Task: estimate the r2SCAN result for Ta4AlSi (I422).
Answer: DOS within ~0.2 eV of EF 0.574 states/eV per atom, unscreened plasma energy averaged over polarisation directions 3.870 eV, intraband plasma frequency ωp (E ∥ ab) 3.027 eV, bare c-axis plasma frequency ωp,c 5.159 eV, direction-averaged resistivity scaling figure of merit (ρ0λ) 13.97 10⁻¹⁶ Ω m² and bulk resistivity × MFP, basal plane 20.36 10⁻¹⁶ Ω m²

Task: estimate the LDA result for C15 NbCr₂.
Answer: DOS within ~0.2 eV of EF 1.181 states/eV per atom

Q: What does AM05 give for Ag1 Ba1 Sn3 (I4mm)?
A: The DOS within ~0.2 eV of EF is 0.266 states/eV per atom.

Task: estimate the PBEsol result for Al4 Cu1 Pd2 (P4/mmm).
Answer: DOS within ~0.2 eV of EF 0.282 states/eV per atom, Voigt–Reuss–Hill shear modulus 48.27 GPa, polycrystalline Young's modulus (Hill) 129.6 GPa, second-order elastic constant C11 219.3 GPa, second-order elastic constant C12 68.06 GPa and second-order elastic constant C13 120.6 GPa

Task: estimate the WC result for MgSc2Hf (P4/mmm).
Answer: DOS within ~0.2 eV of EF 1.086 states/eV per atom and average electron speed at the Fermi level 2.149 10⁵ m/s

Q: What does optB86b-vdW give for Nb2 Pd1 (I4/mcm) (-2.4% equibiaxial strain in (001))?
A: The DOS within ~0.2 eV of EF is 1.149 states/eV per atom, the strain energy Es is 24.20 meV per atom and the half-trace of the in-plane stress tensor (compression negative) is -9.325 GPa.

Q: What does MN15-L give for Li1 O8 (Cm) (+1.5% [010]/[100] shear strain)?
A: The DOS within ~0.2 eV of EF is 0.258 states/eV per atom.

Q: What does r2SCAN+SOC give for Hf1 W3 (P4/mmm) (at the lattice parameters of HfNb₃)?
A: The DOS within ~0.2 eV of EF is 1.001 states/eV per atom and the average electron speed at the Fermi level is 4.436 10⁵ m/s.

Task: estimate the LDA result for Al2 N2 Zr1 (R3̄m).
Answer: DOS within ~0.2 eV of EF 0.213 states/eV per atom

Task: estimate the r2SCAN result for ordered Sn₀.₅Si₂.₅C (Amm2).
Answer: DOS within ~0.2 eV of EF 0.208 states/eV per atom

Task: estimate the rMGGAC result for Ag1 Cu1 Zn4 (P4/mmm).
Answer: DOS within ~0.2 eV of EF 0.338 states/eV per atom

Q: What does HSE12s give for Co1 Cu1 In2 (P4/mmm) (remark: not the ground state; doubtful: it relaxed to a cell whose proportions differ from the given one's by over 8%)?
A: The DOS within ~0.2 eV of EF is 0.247 states/eV per atom, the spin polarization near the Fermi level is 1.07 % and the highest spin moment of any atom is 2.056 μB.

Task: estimate the LDA result for Ba1 Cu1 Sn3 (I4mm) (-0.5% equibiaxial strain in (100)).
Answer: DOS within ~0.2 eV of EF 0.291 states/eV per atom

Task: estimate the r2SCAN+rVV10 result for LaRuZnB2 (I-4m2).
Answer: DOS within ~0.2 eV of EF 0.621 states/eV per atom

Q: What does PBEsol give for Cu2 Mg3 Pt1 (P4/mmm)?
A: The DOS within ~0.2 eV of EF is 0.317 states/eV per atom, the unscreened plasma energy averaged over polarisation directions is 7.370 eV, the intraband plasma frequency ωp (E ∥ ab) is 7.626 eV, the bare c-axis plasma frequency ωp,c is 6.831 eV, the direction-averaged resistivity scaling figure of merit (ρ0λ) is 8.971 10⁻¹⁶ Ω m² and the bulk resistivity × MFP, basal plane is 8.155 10⁻¹⁶ Ω m².

Task: estimate the LAK result for Pt1 Se2 Te2 Zr1 (P3m1).
Answer: DOS within ~0.2 eV of EF 0.150 states/eV per atom

Q: What does r2SCAN+rVV10 give for Cu3 Sn1 (P6₃/mmc) (+0.75% [11̄00]/[112̄0] shear strain) (remark: doubtful)?
A: The DOS within ~0.2 eV of EF is 0.279 states/eV per atom.

Task: estimate the OFR2 result for Heusler MnRh₂Al.
Answer: DOS within ~0.2 eV of EF 0.586 states/eV per atom, average electron speed at the Fermi level 2.208 10⁵ m/s, spin polarization near the Fermi level 82.00 % and highest spin moment of any atom 3.470 μB

Q: What does HSE06 give for In2Ga2N3As (Pmm2)?
A: The DOS within ~0.2 eV of EF is 0.083 states/eV per atom.

Task: estimate the r2SCAN result for ordered Sn₀.₃₇₅Ge₀.₆₂₅ (P4̄m2) (+1.5% equibiaxial strain in (110)).
Answer: DOS within ~0.2 eV of EF 0.035 states/eV per atom, strain energy Es 3.756 meV per atom and half-trace of the in-plane stress tensor (compression negative) 1.451 GPa

Q: What does OFR2 give for P1 Pd2 (Fm3̄m) (at the lattice parameters of Cu₂P)?
A: The DOS within ~0.2 eV of EF is 0.598 states/eV per atom and the average electron speed at the Fermi level is 6.322 10⁵ m/s.

Task: estimate the HSE06 result for Al1 Ni1 Ru1 Ti1 (F4̄3m) (at the lattice parameters of TiRuRhAl).
Answer: DOS within ~0.2 eV of EF 0.220 states/eV per atom, spin polarization near the Fermi level 100 % and highest spin moment of any atom 0.839 μB

Q: What does PBEsol give for Al3 Ni2 (Immm) (-2% equibiaxial strain in (100))?
A: The DOS within ~0.2 eV of EF is 0.416 states/eV per atom, the strain energy Es is 8.073 meV per atom and the half-trace of the in-plane stress tensor (compression negative) is -4.982 GPa.

Task: estimate the MS2 result for Cd2SeTe (P4/mmm).
Answer: DOS within ~0.2 eV of EF 0.286 states/eV per atom and average electron speed at the Fermi level 4.757 10⁵ m/s

Q: What does PBEsol give for Co1 Mn2 Ni3 (P3m1)?
A: The DOS within ~0.2 eV of EF is 1.283 states/eV per atom, the spin polarization near the Fermi level is -35.21 %, the Voigt–Reuss–Hill shear modulus is 126.6 GPa, the polycrystalline Young's modulus (Hill) is 325.8 GPa, the second-order elastic constant C11 is 464.4 GPa and the second-order elastic constant C12 is 180.3 GPa.

Q: What does LDA give for S6 W2 Zr1 (C2/m)?
A: The DOS within ~0.2 eV of EF is 0.284 states/eV per atom.

Q: What does r2SCAN+D3(BJ)-ATM give for Ge1 V1 Zn1 (P4/nmm)?
A: The DOS within ~0.2 eV of EF is 0.480 states/eV per atom.

Task: estimate the r2SCAN result for Mg2 Ni1 Sc2 (I4/mmm) (+1% equibiaxial strain in (001)).
Answer: DOS within ~0.2 eV of EF 0.495 states/eV per atom, strain energy Es 1.103 meV per atom and half-trace of the in-plane stress tensor (compression negative) 0.992 GPa

Task: estimate the SG4 result for In3Se2S2 (C2/m) (-4.5% biaxial strain in the (001) plane).
Answer: DOS within ~0.2 eV of EF 0.191 states/eV per atom

Task: estimate the BEEF-vdW result for Au1 Pt1 Y2 (Amm2).
Answer: DOS within ~0.2 eV of EF 0.656 states/eV per atom and average electron speed at the Fermi level 4.298 10⁵ m/s

Task: estimate the PBEsol result for Ni1 Si2 V2 (P4/mbm).
Answer: DOS within ~0.2 eV of EF 0.847 states/eV per atom, Voigt–Reuss–Hill shear modulus 114.8 GPa, polycrystalline Young's modulus (Hill) 288.8 GPa, second-order elastic constant C11 340.4 GPa, second-order elastic constant C12 119.7 GPa and second-order elastic constant C13 156.1 GPa

Task: estimate the PBEsol result for Zr3CdC (Pm-3m) (on the lattice of Zr3InC).
Answer: DOS within ~0.2 eV of EF 0.531 states/eV per atom, unscreened plasma energy averaged over polarisation directions 3.682 eV and direction-averaged resistivity scaling figure of merit (ρ0λ) 15.97 10⁻¹⁶ Ω m²